Calculated properties

At the HSE12s+SOC level, C1 Mo1 N3 Zr3 (Amm2) shows a computed band gap E_g of 0.00 eV.